Calculated properties

Crystal & Space group & System & Functional & Theoretical band gap E$_g$ [eV] \\
\hline
ZrGeC$_2$ & P3m1, trigonal & cell parameters taken from ZrSiC$_2$ & DD-RSH-CAM & 1.66 \\
ZnAl$_2$HfO$_6$ & R3, rhombohedral & - & GW (G0W0 from HSE06) & 6.82 \\